According to DFT-r2SCAN, Au4Ag4Ba3 [Immm, No. 71] has a mean atomic volume of 25.9 Å3/atom.